{"compound": "Al3GaP2Sb2", "space_group": "Pm", "method": "HSE06", "Al2PSb–Ga2PSb mixing energy (Pmc21 endmembers as reference) [meV atom⁻¹]": 0.324}